AlAsO4 (Cmmm) by PBEsol => CBM effective mass 0.30 m₀
Pd2Pt3Fe4(001) surface (C2/m), 15.3 Å film by r2SCAN+rVV10 => N(E) within ~0.2 eV of E_F 0.673 states/eV per atom, spin polarization near the Fermi level -59.76 %, maximum site-projected spin moment 3.476 μB
Ca2Pt2In3Sn (Cm), Zr substituting for Ca (next to 8 In, 3 Pt and 2 Sn), 1 in 8 by r2SCAN => substitution energy E_sub 1.1 eV
Ni2MgAsO6 (R3), neutral Ni vacancy (site 2 of 2), 40-atom cell, from the pure elements by PBEsol => formation energy 1.8 eV
InAu(10-10) surface (P6_3/mmc), 11.2 Å film by r2SCAN => mean NN distance 2.802 Å, film thickness t from the outermost nuclear positions 9.592 Å, shortest interatomic distance d_min 2.768 Å
Ni8CuRhAl10 (I4/mmm) by MACE-MPA-0 (machine-learned potential) => v_t (polycrystal) 3.314 km/s, θ_D from the mean sound velocity 479.5 K
Ag4Y3Mg (P4/mmm), neutral Y vacancy (site 1 of 3), 32-atom cell, from the pure elements by PET-OMat-S (machine-learned potential) => formation energy 1.6 eV
NiRbCsCl5 (Imm2) by r2SCAN => calculated band gap 0.8 eV